Within r2SCAN+rVV10, AlP$_{3}$N$_{3}$HBr$_{4}$Cl$_{6}$ (P$\bar{1}$) is found to have a per-atom electron population of the occupied H(1s) states of 0.4, an occupied H 1s band center relative to the valence band maximum of -8.13 eV, a per-atom electron population of the occupied Br(4p) states of 5.5, an occupied Br 4p band center relative to the valence band maximum of -0.93 eV, a per-atom electron population of the occupied Cl(3p) states of 5.1 and an occupied Cl 3p band center relative to the valence band maximum of -3.46 eV.
Within r2SCAN, Mg$_{2}$SbS (R$\bar{3}$m) is found to have a D(E$_{F}$) with spin-orbit interaction of 0.24 per eV per atom.
Within r2SCAN, Zr6NiBi2 (P-62m) is found to have a per-atom electron population of the occupied Bi(6p) states of 3.6 and an E$_{F}$-referenced center of mass of the occupied Bi 6p partial DOS of -3.51 eV.
CsGa$_{3}$S$_{5}$ (cesium gallium sulfide) (P2$_{1}$/c) was studied in r2SCAN+rVV10, where its stiffness matrix element C$_{11}$ equals 33.4 GPa, its stiffness matrix element C$_{12}$ equals 11.3 GPa, its stiffness matrix element C$_{13}$ equals 12.5 GPa, its stiffness matrix element C$_{22}$ equals 55.4 GPa, its stiffness matrix element C$_{23}$ equals 16.5 GPa and its stiffness matrix element C$_{33}$ equals 51.6 GPa.
Within r2SCAN+rVV10, PaPoO (P4/nmm) is found to have a formation enthalpy of -2.35 eV atom⁻¹.
Within r2SCAN, intermetallic Sc$_{4}$ZrRh$_{5}$ (P4/mmm) is found to have a bulk modulus B$_{0}$ of 147 GPa.
Nb$_{2}$Co$_{2}$InSb (niobium cobalt indium antimonide) (I$\bar{4}$2d) was studied in r2SCAN, where its theoretical bandgap energy equals 0.82 eV.
Pd$_{2}$CrO$_{6}$ (palladium chromium oxide) (P$\bar{1}$) was studied in r2SCAN+rVV10, where its net magnetic moment μ equals 0.22 Bohr magnetons per atom.
Within r2SCAN, intermetallic Zn$_{2}$GaAl$_{8}$ (C2/m) is found to have a mean Bader atomic volume of zinc of 17.0 Å³, a mean Bader atomic volume of gallium of 19.8 Å³ and a mean Bader atomic volume of aluminum of 15.0 Å³.
Within r2SCAN+rVV10, AlSnSe (R-3m) is found to have a real relative permittivity (n² − k²) at 633 nm of 9.9 and an ε$_{2}$ at 633 nm of 2.4.
Na2TiSnF8 (Cmmm) was studied in r2SCAN, where its electric field gradient V$_{zz}$ at Na equals -0.54 ×10²¹ V/m², its (V$_{xx}$ − V$_{yy}$)/V$_{zz}$ at the Na site equals 0.32, its Na quadrupolar coupling constant C$_{Q}$ (absolute value) equals 1.37 MHz, its highest-frequency Na NQR line equals 0.696 MHz, its electric field gradient V$_{zz}$ at Ti equals 1.86 ×10²¹ V/m² and its (V$_{xx}$ − V$_{yy}$)/V$_{zz}$ at the Ti site equals 0.75.
Within HSE06, RhRuO$_{4}$ (rhodium ruthenium oxide) (Cmmm) is found to have a theoretical bandgap energy of 0.00 eV.
junitoite (CaZn$_{2}$Si$_{2}$O$_{7}$·H$_{2}$O) was studied in r2SCAN, where its stiffness matrix element C$_{11}$ equals 149 GPa, its stiffness matrix element C$_{12}$ equals 63.3 GPa, its stiffness matrix element C$_{13}$ equals 75.8 GPa, its stiffness matrix element C$_{22}$ equals 158 GPa, its stiffness matrix element C$_{23}$ equals 81.3 GPa and its stiffness matrix element C$_{33}$ equals 170 GPa.
Within r2SCAN+rVV10, C$_{12}$H$_{20}$Cl$_{2}$ORuS (P$\bar{1}$) is found to have a mean Bader charge on ruthenium atoms of 0.89 e, a mean Bader charge on hydrogen atoms of 0.07 e, a mean Bader charge on carbon atoms of -0.08 e, a mean Bader charge on oxygen atoms of -1.35 e, a mean Bader charge on sulfur atoms of 1.34 e and a mean Bader charge on chlorine atoms of -0.62 e.
Within r2SCAN, orthorhombic MnFeP is found to have a net magnetic moment μ of 1.33 Bohr magnetons per atom.
Within r2SCAN + spin-orbit coupling, KNaMg$_{2}$Si$_{4}$O$_{10}$F$_{2}$ (C2/m) is found to have a SOC-induced valence-band spin splitting of 0.00 meV, a k-linear spin-splitting coefficient of the valence band of 0.00 eV Å, a conduction-electron spin splitting of 0.00 meV and a conduction-band spin-splitting coefficient α of 0.00 eV Å.